Simulation summary

Calculations on a surface Ga atom (bonded to 3 O, and to C of the adsorbate; 0.2 Å below the adsorbate-free surface's top heavy atom) beside reacted hexafluorobutadiene (split into F (on Ga) and C4F5 (on Ga and O)) on bare (010) β-Ga<sub>2</sub>O<sub>3</sub> (coverage = 0.73/nm2) with PBEsol ΔSCF on r²SCAN+rVV10 geometries (remark: its lab check passed, but had no case like this; the surface is metastable, as it has a lower form; other products may be lower) yield a Ga 2p3/2 BE shift from the substrate signal of -0.28 eV.